Calculated properties

According to rev-vdW-DF2, NH2NH(ads) on Cl-precovered Rh(111) with an Cl areal density of 6.0 × 10^14 cm⁻² (1.01 nm² cell) has a shortest bond from adsorbate N to surface Rh of 2.06 Å, a longest N-H bond length within the adsorbate of 1.04 Å and a N-N bond length within the adsorbate of 1.44 Å.